Computed values

- MgCd3Zn2Se6 in No. 8, biaxially strained by -1.5% in the (001) plane: PBEsol effective mass of electrons 0.09 m₀
- Nb3Ru2Mo4 in No. 164: optB86b-vdW (remark: doubtful) density of electronic states g(E) within roughly 0.2 eV on either side of the Fermi level 1.029 states/eV per atom
- orthorhombic bismuth ferrite, at p = 4 GPa: r2SCAN (remark: not the ground state) net spin moment 1.00 μB per atom; vs experimental value: BiFeO3 (perovskite): saturation moment per atom = 0.01 μB (in a saturating field, 5 K, weak ferromagnetism of canted antiferromagnet, epitaxial film, SQUID magnetometry)
- Fe4Co3Mn in No. 139: MACE-MPA-0 (machine-learned potential) lowest zone-center optical phonon frequency (negative if imaginary) 163.3 cm^-1
- Ca2MgAg4Al3 in No. 115: r2SCAN density 4.798 g/cm^3, avg. NN distance rNN 2.749 Å, cell length a 4.408 Å, lattice constant c 10.99 Å, average distance from the Al site to the atoms in its nearest-neighbour shell 2.624 Å
- Au3SiTe4 in No. 121: HSE06 density of electronic states g(E) within roughly 0.2 eV on either side of the Fermi level 0.450 states/eV per atom
- Mg2Pd6B in No. 225, -1.5% strain applied along the [110] axis: r2SCAN density 8.900 g/cm^3, avg. NN distance rNN 2.228 Å, shortest center-to-vertex distance in the Mg coordination polyhedron 2.807 Å, d_max from Mg to its first coordination shell 2.856 Å, mean lateral strain ε_lat 0.494 %
- Mg2Sc2Li in No. 139: PET-OMat-S (machine-learned potential) ΔHf 0.07 eV per atom
- Cs3SO4Cl in No. 215: r2SCAN ΔHf -1.98 eV per atom
- MoPSb in No. 36: r2SCAN d_max from Sb to its first coordination shell 2.809 Å
- Cs2HgSnS4 in C2: M08-HX calculated band gap Eg 5.07 eV
- Pt5Ni3 in No. 65: r2SCAN net spin moment 0.55 μB per atom
- Al4N3P in Cm: SCAN (remark: doubtful: it includes the strain energy of another functional's geometry) ΔHf -1.17 eV per atom
- ordered Na3OCl0.5Br0.5 in No. 65: CAM-B3LYP calculated smallest valence-to-conduction band gap at the same k-point 6.479 eV
- TeSeO4 in Pmmn: rev-vdW-DF2 cell length a 6.781 Å, length of lattice vector b 6.878 Å, lattice constant c 3.977 Å, density 4.844 g/cm^3, avg. NN distance rNN 1.822 Å; vs experimental value: TeSeO4 (Cc): density = 4.927 g/cm³ (X-ray diffraction)
- Ti2NbTe4 in No. 12, biaxially strained by +2.25% in the (001) plane: PBEsol net spin moment 0.12 μB per atom
- TiPtNi2Al4 in No. 160: EAM (force field) (remark: without LO-TO splitting) top zone-centre optical mode 286 cm^-1
- C4H11NO2 in No. 14: r2SCAN+D3(BJ) directional harmonic mean hole mass ⟨1/mh*⟩⁻¹ 1.677 m₀
- C3H3BrN2O3 in P21/m: RS-DDH calculated smallest valence-to-conduction band gap at the same k-point 5.992 eV
- CeAg3As2 in P-3m1: WC net spin moment 0.15 μB per atom
- Sc2Ag2Cu2InSn in P-4m2: PBEsol density of electronic states g(E) within roughly 0.2 eV on either side of the Fermi level 0.237 states/eV per atom, modulus of rigidity (Hill average) 34.97 GPa, Young's modulus E in the Hill approximation 94.51 GPa, C11 175.6 GPa, C12 44.83 GPa, C13 96.32 GPa
- LiP3O8 in C2/m: r2SCAN mean distance between the lithium site and the 2 closest atoms 1.838 Å
- Zn3Y2O6 in R3m: PBEsol V/N 13.6 Å3/atom
- BaPd2Zn in Pmmn: SevenNet-l3i5 (machine-learned potential) ΔHf -0.57 eV per atom
- Cu7AuIn in No. 44: LAK (remark: doubtful: it includes the strain energy of another functional's geometry) ΔHf 0.03 eV per atom
- PbSc2ZrO6 in No. 155: SevenNet-0 (machine-learned potential) (remark: without LO-TO splitting) top zone-centre optical mode 685 cm^-1
- NiWP2 in No. 194: PBEsol C33 396.2 GPa, C44 160.9 GPa, Poisson's ratio (Voigt–Reuss–Hill average) 0.264, isotropic aggregate VP 6.292 km/s, aggregate shear-wave velocity VS 3.565 km/s, Debye temperature derived from elastic moduli 499.4 K
- Ni3PtPd3Al in No. 15: PBEsol density of electronic states g(E) within roughly 0.4 eV on either side of the Fermi level 1.141 states/eV per atom, spin polarization ratio near the Fermi energy -29.85 %, maximum local spin moment 0.496 μ_B
- PtFe2Ni5 in Cmmm: PBEsol density of electronic states g(E) within roughly 0.2 eV on either side of the Fermi level 1.056 states/eV per atom, spin polarization ratio near the Fermi energy -64.33 %, maximum local spin moment 2.870 μ_B, E_MAE (easy axis > 0) -0.202 meV/atom, MCA energy density (+ easy axis, − easy plane) -2.860 MJ/m³, orbital part of the moment on the most strongly magnetic element 0.069 μ_B
- Pt3Au5 in No. 65: PBEsol ΔHf 0.06 eV per atom
- MgZrCoIn in No. 216: LDA C44 73.49 GPa, Poisson's ratio (Voigt–Reuss–Hill average) 0.316, isotropic aggregate VP 5.167 km/s, aggregate shear-wave velocity VS 2.678 km/s, Debye temperature derived from elastic moduli 353.1 K
- CdBH5 in No. 15, lattice parameters set to ZnBH5 values: HSE06 avg. NN distance rNN 1.386 Å, mean distance between the cadmium site and the 2 closest atoms 1.806 Å